First-principles data

stishovite (silica) by BKS (force field) -> total-energy difference E − E_P1 -271.2 meV/atom
hexagonal WO3 (space group P6/mmm) by DFT (PBEsol) (remark: doubtful: it includes the strain energy of another functional's geometry) -> total-energy difference E − E_P1 -10.74 meV/atom